Simulation summary

Task: estimate the r2SCAN-L result for Sb1 Sc2 Se1(001) surface in #62 (20.2 Å film).
Answer: work function Φ 2.5 eV

Task: estimate the LDA result for Se3 V2 in #8.
Answer: theoretical energy gap between occupied and unoccupied states 0.081 eV

Q: What does PBEsol give for a neutral Ba vacancy in Ba2YAg3Bi4 in P-4m2 (30-atom cell, from the pure elements)?
A: The defect formation energy is 2.5 eV.

Q: What does HSE06 give for Cu2 Sb3(11-20) surface in #167 (14.0 Å film)?
A: The work function Φ is 4.6 eV.